When GaAuAg2 (space group No. 123) is calculated with r2SCAN, the density of states at the Fermi level is 0.30 per eV per atom.
When Pu3AcTl2O12 (space group No. 12) is calculated with r2SCAN+U, the volume per atom is 17 Å3/atom.
We ran r2SCAN+rVV10 on InHF (space group No. 12) and found that its imaginary part of the dielectric constant due to interband transitions at 3 eV is 5.3 and its imaginary part of the dielectric constant due to interband transitions at 5 eV is 3.0.
We ran r2SCAN+rVV10 on C13H11Cl2NO2S (space group No. 2) and found that its energy above hull (E_hull) is 275 meV per atom, its cohesive energy is 4.90 eV/atom and its calculated density is 1.65 g/cc.